Simulation summary

| Formula | Symmetry | System | Theory | Remark | Result |
|---|---|---|---|---|---|
| LaMnAl2 | P4/mmm, #123 | - | MACE-MPA-0 (machine-learned potential) | - | elastic modulus C44 59.51 GPa; polycrystalline Poisson's ratio ν (Hill average) 0.313 |
| ZnSnO3 | C2/m, #12 | +3.6% axial strain along [010] at fixed cross-section | MACE-MPA-0+D3(BJ) (machine-learned potential) | - | strain energy 12.67 meV per atom; uniaxial tensile stress (negative in compression) 8.778 GPa |
| TiNiAl2 | I4/mmm, #139 | - | MEAM (force field) | doubtful: it relaxed to a cell whose proportions differ from the given one's by over 8% | lowest zone-centre optic mode frequency (negative when imaginary) 123.8 cm^-1 |
| Hf2TiMoN4 | P4mm | - | GGA-PBEsol | - | electronic DOS in a window of about ±0.2 eV centered on the Fermi energy 0.493 states/eV per atom |
| B2NP | P3m1, #156 | - | DFT-LDA | doubtful: it includes the strain energy of another functional's geometry | E_form -0.2 eV atom⁻¹ |
| Hf2ZrBC2 | P3m1 | +2% uniaxial strain along [0001], other dimensions held | GGA-PBE | - | avg. NN distance rNN 2.356 angstrom; minimum distance from C to its nearest neighbors 2.323 angstrom; longest C bond length in the first coordination shell 2.355 angstrom |
| VWN2 | Pmm2, #25 | biaxially strained by +0.8% in the (001) plane | GGA-PBEsol | - | average volume per atom 9 Å^3/atom |
| ZnGe2HfO5 | P3m1, #156 | - | rVV10 | - | density 5.688 g/cm^3; avg. NN distance rNN 2.046 angstrom; lattice parameter a 3.250 angstrom; avg. NN distance at the Hf site (6 neighbors) 2.117 angstrom |